Simulation summary

Compound  Symmetry  Functional  Shear modulus [GPa]  Young's modulus [GPa]
InSbSe  Pnma  r²SCAN+rVV10  18  45
HfTiNb2C2N2  P4/mmm  GGA-PBEsol  195  481
tetragonal PdLi₂Si  #131  r²SCAN  42  110
orthorhombic In₃NaRb₂Te₆  #72  r²SCAN+rVV10  13  32